First-principles data

1. reaction Mo(N(CH3)2)2* + O* → Mo(CH3NCH2)(N(CH3)2)* + OH* on Mo(111): r2SCAN+rVV10//rev-vdW-DF2 (remark: the same calculation in rev-vdW-DF2 missed its lab check) E_a relative to separately adsorbed reactants 0.93 eV
2. surface reaction CH3C(CH)C(CH3)CHO* + O* ⟶ CH3C(C)C(CH3)CHO* + OH* on the Ru(10-15) slab: RPBE//rev-vdW-DF2 E_a relative to separately adsorbed reactants 1.15 eV